Computed values

* ordered W0.5Mo0.5Se0.75S0.25Te, two-dimensional (2D) nanosheet: revPBE (remark: doubtful: it includes the strain energy of another functional's geometry) mixing energy relative to isostructural WMoS2Te2 and WMoSe2Te2 sheets -1.120 meV per atom